Formula  Symmetry  System  Method  Result
PbTi₂SnO₆  Amm2  -1.5% uniaxial strain along [100], other dimensions held  DFT-PBEsol  E(ε) − E(0) 2.256 meV atom⁻¹; uniaxial tensile stress (negative in compression) -3.295 GPa
Cs₂RbAsF₆  Fm3̄m  +2.4% biaxial strain in the (110) plane, other dimensions held  MACE-MPA-0 (machine-learned potential)  E(ε) − E(0) 4.693 meV atom⁻¹; average in-plane stress (σxx + σyy)/2 (tensile > 0) 1.290 GPa